With r2SCAN meta-GGA, we obtain for KMnFeAs2 (I-4m2) an atomic volume of 23 Å3/atom.
With r²SCAN+rVV10, we obtain for LiNdSe2 (R-3m) an atomic volume of 25 Å3/atom.